Q: What does r2SCAN+rVV10 give for MnBr$_{2}$ (space group I$\bar{4}$2d)?
A: The volume is 30.2 Å³/atom.

Task: estimate the DFT-r2SCAN result for half-Heusler ScNiSb.
Answer: volume 18.7 Å³/atom

Task: estimate the DFT-r2SCAN result for TiVB$_{3}$ (space group Pmma).
Answer: volume 8.7 Å³/atom

Q: What does r2SCAN+rVV10 give for Li$_{5}$Tl$_{3}$Br$_{12}$ (space group P$\bar{1}$)?
A: The volume is 26.4 Å³/atom.